Relaxed structures from a DFT study of P on O's site in Ga2O3 (C2/m)

They can include metastable forms and reference structures, such as a clean host or a free molecule. Learned potentials proposed many of the starting structures, and made any amorphous part.

A periodic cell (Ga68O101P, charge +1), relaxed in HSE06:
170
Lattice="-3.3507 -4.5598 -11.2842 -1.3888 -12.1593 5.641 -10.8679 6.0797 -5.6454" pbc="T T T"
Ga -13.588 1.483 -15.275
O -13.036 -4.583 -13.487
O -13.077 -1.529 -13.49
O -13.062 1.515 -13.52
Ga -10.183 -3.023 -12.955
Ga -10.141 0.017 -12.949
O -9.219 -4.551 -12.691
O -9.177 -1.512 -12.651
Ga -13.402 -6.091 -12.328
Ga -13.348 -3.065 -12.327
Ga -13.352 0.013 -12.342
O -5.417 -4.552 -11.669
O -11.486 0.019 -11.662
O -11.527 -6.084 -11.647
O -11.51 -3.024 -11.643
O -7.533 -6.021 -11.01
O -13.581 -7.613 -10.92
O -13.543 -4.581 -10.899
O -7.451 -3.025 -10.933
O -13.556 -1.503 -10.911
Ga -5.661 -6.009 -10.325
Ga -11.716 -10.636 -10.224
Ga -11.722 -7.583 -10.238
Ga -11.69 -4.558 -10.217
Ga -5.571 -3.022 -10.236
Ga -11.681 -1.518 -10.232
Ga -11.67 1.53 -10.247
O -9.821 -7.542 -9.968
O -9.743 1.527 -9.953
Ga -8.852 -9.065 -9.863
O -3.748 -6.13 -9.859
O -9.79 -4.521 -9.915
O -9.779 -1.512 -9.911
O -9.768 -10.616 -9.84
Ga -8.811 -6.037 -9.634
Ga -8.779 -3.02 -9.622
Ga -8.812 -0.003 -9.574
O -12.017 -12.149 -9.066
O -12.02 -9.11 -9.077
O -12.023 -6.076 -9.062
O -5.92 -4.524 -9.088
O -12.038 -3.028 -9.072
O -5.894 -1.517 -9.066
O -11.998 0.012 -9.092
O -11.994 3.044 -9.098
P -6.411 -7.813 -8.832
O -7.866 -8.536 -8.309
O -8.322 -2.995 -7.85
O -8.335 -12.146 -7.803
O -8.377 -5.98 -7.839
O -8.328 0.022 -7.824
Ga -5.436 -13.688 -7.301
Ga -5.42 -10.655 -7.32
Ga -11.55 -9.105 -7.312
Ga -11.534 -6.075 -7.3
Ga -5.452 -4.58 -7.316
Ga -11.574 -3.028 -7.301
Ga -5.434 -1.537 -7.292
Ga -11.553 0.008 -7.319
Ga -11.58 3.051 -7.314
O -10.506 -10.608 -7.058
O -10.508 -7.607 -7.074
O -4.443 -12.177 -6.999
O -10.583 -4.539 -6.997
O -4.45 -3.06 -7.028
O -10.579 -1.512 -7.015
O -10.586 1.534 -7.012
O -10.59 4.563 -6.997
O -4.371 -9.205 -6.865
Ga -5.287 -7.624 -6.946
O -4.394 -6.043 -6.925
Ga -8.66 -13.726 -6.695
Ga -8.668 -4.488 -6.678
Ga -2.537 -3.048 -6.711
Ga -8.667 -1.497 -6.675
Ga -8.675 1.54 -6.675
Ga -8.646 -7.468 -6.642
Ga -8.699 -10.789 -6.491
O -6.784 -13.667 -6.001
O -6.804 -10.599 -6.043
O -12.885 -9.117 -6.029
O -12.889 -6.098 -6.018
O -6.78 -4.562 -6.001
O -6.777 -1.515 -6.002
O -6.785 1.537 -6.002
O -6.798 -7.585 -5.848
O -8.841 -9.125 -5.393
O -8.841 -6.061 -5.255
O -2.67 -4.544 -5.297
O -8.828 -3.032 -5.278
O -2.697 -1.526 -5.305
O -8.826 0.002 -5.277
O -8.849 3.049 -5.276
O -8.831 -12.194 -5.21
Ga -6.918 -12.179 -4.559
Ga -13.067 -7.608 -4.618
Ga -6.934 -3.033 -4.604
Ga -6.943 0.006 -4.591
Ga -6.94 3.052 -4.588
Ga -6.943 -9.106 -4.55
Ga -6.962 -6.075 -4.524
O -5.053 -15.209 -4.284
O -5.027 -12.153 -4.276
O -11.142 -7.6 -4.308
O -11.162 -4.566 -4.261
O -5.03 -3.046 -4.296
O -11.15 -1.547 -4.271
O -5.034 0.008 -4.29
O -11.145 1.481 -4.258
O -5.031 -9.108 -4.234
O -5.038 -6.102 -4.246
Ga -4.059 -13.694 -3.985
Ga -4.03 -10.634 -3.98
Ga -10.162 -9.11 -4
Ga -4.01 -7.602 -3.951
Ga -10.183 -6.079 -3.957
Ga -4.04 -4.569 -4.038
Ga -10.161 -3.058 -3.969
Ga -4.048 -1.519 -4.021
Ga -10.15 -0.036 -3.971
Ga -10.192 3.024 -3.98
O -7.298 -10.637 -3.448
O -7.357 -7.615 -3.383
O -7.308 -4.548 -3.436
O -7.288 -1.519 -3.446
O -7.289 1.537 -3.443
O -3.558 -4.583 -2.277
O -3.589 -1.523 -2.251
O -3.59 -13.687 -2.22
O -3.588 -10.642 -2.203
O -9.721 -9.113 -2.22
O -3.569 -7.619 -2.186
O -9.722 -6.085 -2.189
O -9.708 -3.059 -2.195
O -3.589 1.509 -2.224
Ga -6.838 -10.651 -1.66
Ga -6.854 -4.566 -1.667
Ga -6.844 -1.525 -1.667
Ga -6.852 -7.619 -1.628
O -5.842 -12.166 -1.39
O -5.851 -9.133 -1.367
O -5.87 -6.094 -1.38
O -11.977 -4.571 -1.368
O -5.851 -3.051 -1.41
Ga -3.924 -12.169 -1.063
Ga -3.948 -6.091 -1.1
Ga -3.925 -3.063 -1.138
Ga -3.969 -0.009 -1.095
Ga -3.943 -9.138 -1.031
Ga -10.07 -7.601 -1.039
Ga -10.072 -4.57 -1.035
O -2.043 -9.135 -0.351
O -2.038 -6.102 -0.385
O -2.069 -3.023 -0.392
O -8.184 -7.598 -0.33
O -8.176 -4.583 -0.348
O -4.155 -4.602 0.19
O -4.089 -10.659 0.353
O -4.101 -7.618 0.363
O -10.255 -6.097 0.378
Ga -2.202 -10.673 1.045
Ga -2.203 -7.69 1.049
Ga -2.157 -4.727 0.975
O -6.411 -9.095 1.39
Ga -5.437 -10.631 1.64
Ga -5.407 -7.582 1.689
O -2.537 -12.185 2.196
O -2.565 -9.178 2.218
O -2.545 -6.224 2.205
Ga -2.098 -12.163 3.971

A periodic cell (Ga68O101P, net moment 1 μB), relaxed in HSE06:
170
Lattice="-3.3507 -4.5598 -11.2842 -1.3888 -12.1593 5.641 -10.8679 6.0797 -5.6454" pbc="T T T"
Ga -13.528 1.509 -15.304
Ga -13.5 -1.521 -15.234
O -13.061 -4.555 -13.495
O -13.049 -1.531 -13.472
O -13.069 1.504 -13.535
Ga -10.165 -0.003 -12.966
Ga -10.173 -3.042 -12.948
O -9.186 -4.558 -12.657
O -9.187 -1.522 -12.664
Ga -13.439 -0.008 -12.361
Ga -13.404 -6.078 -12.348
Ga -13.414 -3.052 -12.322
O -11.515 -6.08 -11.658
O -5.391 -4.572 -11.663
O -11.516 -0.031 -11.673
O -11.512 -3.056 -11.646
O -13.57 -7.597 -10.949
O -7.454 -6.077 -10.918
O -13.572 -4.569 -10.932
O -7.437 -3.046 -10.934
O -13.574 -1.55 -10.927
Ga -11.682 -7.606 -10.262
Ga -5.552 -3.044 -10.26
Ga -11.677 1.37 -10.331
Ga -11.681 -10.636 -10.246
Ga -5.587 -6.088 -10.174
Ga -11.677 -4.584 -10.249
Ga -11.678 -1.592 -10.239
O -9.775 -7.601 -9.914
O -3.656 -6.101 -9.888
O -9.767 -4.565 -9.912
O -9.758 -1.539 -9.921
O -9.77 1.502 -9.909
Ga -8.797 -9.122 -9.618
Ga -8.789 -6.086 -9.617
Ga -8.767 -3.053 -9.625
Ga -8.773 -0.017 -9.621
O -12.022 -12.16 -9.09
O -12.012 -9.117 -9.106
O -12.022 -6.093 -9.098
O -5.908 -4.551 -9.08
O -12.026 -3.086 -9.077
O -5.901 -1.525 -9.101
O -12.012 -0.108 -9.087
O -5.965 -7.603 -9.011
O -8.334 -12.156 -7.853
O -8.314 -3.046 -7.85
O -8.341 -9.122 -7.844
O -8.331 -6.085 -7.844
O -8.307 -0.011 -7.849
Ga -5.444 -10.647 -7.294
Ga -11.57 -9.118 -7.334
Ga -5.46 -7.616 -7.265
Ga -11.551 -6.077 -7.334
Ga -5.438 -4.56 -7.305
Ga -11.553 -3.041 -7.31
Ga -5.444 -1.52 -7.325
Ga -11.561 -0.002 -7.316
O -4.45 -3.038 -7.051
O -4.447 -12.159 -7.021
O -10.586 -10.638 -7.018
O -4.457 -9.129 -7.004
O -10.583 -7.599 -7.017
O -4.474 -6.096 -7.034
O -10.569 -4.561 -7.022
O -10.567 -1.524 -7.015
O -10.525 1.467 -6.9
Ga -11.458 3.042 -6.943
O -10.525 4.617 -6.91
Ga -8.664 -13.68 -6.703
Ga -8.677 -10.64 -6.689
Ga -8.678 -7.602 -6.686
Ga -8.66 -4.562 -6.691
Ga -2.533 -3.039 -6.747
Ga -8.658 -1.527 -6.688
Ga -8.627 1.506 -6.683
O -12.929 -9.115 -6.084
O -12.908 -6.045 -6.051
O -6.78 -13.68 -6.023
O -6.791 -10.639 -6.008
O -6.799 -7.608 -5.981
O -6.775 -4.565 -6.007
O -6.768 -1.524 -6.011
O -6.773 1.529 -6.005
O -2.768 -4.63 -5.376
O -2.769 -1.447 -5.389
O -8.834 -12.166 -5.29
O -8.85 -9.12 -5.279
O -8.832 -6.072 -5.283
O -8.821 -3.037 -5.287
O -8.806 -0.014 -5.265
O -8.826 3.041 -5.265
Ga -13.07 -7.449 -4.708
Ga -6.952 -12.159 -4.606
Ga -6.962 -9.117 -4.592
Ga -6.95 -6.082 -4.59
Ga -6.934 -3.041 -4.606
Ga -6.935 -0.007 -4.588
Ga -6.938 3.038 -4.592
O -5.036 -15.207 -4.303
O -5.042 -12.156 -4.294
O -5.046 -9.12 -4.272
O -11.164 -7.582 -4.273
O -5.039 -6.093 -4.268
O -11.152 -4.536 -4.291
O -5.023 -3.043 -4.292
O -11.155 -1.501 -4.28
O -5.029 0.009 -4.277
O -11.17 1.536 -4.235
Ga -4.054 -13.681 -4.021
Ga -4.053 -10.639 -3.999
Ga -10.193 -9.118 -3.984
Ga -4.042 -7.608 -3.983
Ga -10.171 -6.06 -3.988
Ga -4.046 -4.571 -4.008
Ga -10.163 -3.021 -3.994
Ga -4.041 -1.515 -4.015
Ga -10.165 0.016 -3.989
O -7.308 -10.636 -3.45
O -7.302 -7.598 -3.431
O -7.277 -4.556 -3.445
O -7.267 -1.527 -3.439
O -7.28 1.519 -3.436
P -1.492 -3.036 -3.305
O -3.591 -13.668 -2.257
O -3.597 -10.631 -2.226
O -9.735 -9.119 -2.205
O -3.593 -7.599 -2.207
O -9.7 -6.065 -2.22
O -3.619 -4.554 -2.206
O -9.706 -3.031 -2.222
O -3.623 -1.527 -2.21
O -3.588 1.521 -2.217
Ga -6.841 -10.625 -1.681
Ga -6.82 -7.593 -1.667
Ga -6.824 -4.558 -1.671
Ga -6.818 -1.519 -1.666
O -5.866 -12.145 -1.418
O -5.844 -9.115 -1.383
O -5.838 -6.076 -1.375
O -11.962 -4.554 -1.392
O -5.844 -3.041 -1.365
Ga -3.963 -12.148 -1.099
Ga -3.933 -9.115 -1.056
Ga -10.014 -7.581 -1.052
Ga -10.054 -4.551 -1.062
Ga -3.927 -6.081 -1.042
Ga -3.946 -3.04 -1.02
Ga -3.922 0.004 -1.05
O -2.035 -9.103 -0.374
O -8.16 -7.599 -0.369
O -2.038 -6.066 -0.367
O -8.165 -4.554 -0.379
O -2.069 -3.041 -0.197
O -4.094 -10.61 0.339
O -4.091 -7.588 0.355
O -10.2 -6.064 0.356
O -4.107 -4.566 0.368
Ga -2.202 -10.565 1.033
Ga -2.196 -7.568 1.031
Ga -2.235 -4.548 1.112
O -6.418 -9.116 1.365
O -6.424 -6.084 1.368
Ga -5.423 -10.633 1.647
Ga -5.427 -7.598 1.655
O -2.537 -12.05 2.184
O -2.548 -9.07 2.196
O -2.558 -6.077 2.216
Ga -2.088 -12.157 3.956
Ga -2.085 -9.117 3.967
